Computed values

SiH₂I adsorbed on Si-terminated NbSi₂(101̄2) precovered with 16.3 F per nm², A = 1.53 nm² by r2SCAN+rVV10//rev-vdW-DF2 (remark: the same calculation in rev-vdW-DF2 missed its lab check on clean surfaces; the surface itself rearranges; the layer rearranges into a higher form than its reference, and a lower one may exist; an adsorbed state may be short-lived; the layer has a lower arrangement that the search missed; may include a further rebuilding of the surface) -> formation energy (against SiH4(g), HI(g) and H2(g)) -0.37 eV
Cu(P(CH3)3)Cp adsorbed on Al-terminated θ-CuAl2(001) precovered with 16.4 H per nm², A = 1.83 nm² by rev-vdW-DF2 (remark: this method missed its lab check on clean surfaces; may include a further rebuilding of the surface) -> formation energy (against Cu(P(CH3)3)Cp(g)) -0.91 eV, change in adsorption energy from the clean surface (positive if weaker) 0.86 eV
interstitial In near the a-Al₂O₃/a-InGa₃Zn₂O₈ interface, 3.8 Å into the amorphous InGa3Zn2O8 from interface 1, bonded to 5 O at charge +3, Fermi level at the VBM of amorphous InGa3Zn2O8, against tetragonal In by r2SCAN (remark: one site in one model; includes a wider rearrangement of the stack; the defect moves or rebonds away from this site; not converged with the cell's size; not checked against measurements) -> formation energy (charge +3) -4.71 eV
atomic H adsorbed on Ru/Si-terminated CsCl-type RuSi(110) precovered with 16.5 Ru per nm², A = 0.97 nm² by optB88-vdW//rev-vdW-DF2 (remark: the same calculation in rev-vdW-DF2 missed its lab check on clean surfaces; the program warned about an electronic state) -> formation energy (against H2(g)) -0.61 eV, change in adsorption energy from the clean surface (positive if weaker) -0.42 eV